Calculated properties

With optB88-vdW//rev-vdW-DF2, we obtain for *SiFCH3 → *SiCH3 + *F on the Co/Si-terminated CoSi(100) facet (remark: not checked against measurements) a ΔE_rxn (species adsorbed separately) of 0.36 eV.